DFT results

## RuTi (Pm-3m), Au on Ru's site
optB86b-vdW on r2SCAN geometries results
remark: not checked against measurements
solution energy of Au relative to bulk Au and bulk Ru: 1.49 eV